First-principles data

According to PBEsol, La₂AuCu₂ in P4/mbm (remark: doubtful: it relaxed to a cell whose proportions differ from the given one's by over 8%) has an electronic density of states near the Fermi level (within about 0.4 eV) of 0.799 states/eV per atom.

According to PBEsol, S_O (next to 1 Ir) in Ba₂IrO₄ in I4/mmm (1 out of 20) has an electronic density of states near the Fermi level (within about 0.4 eV) of 0.468 states/eV per atom.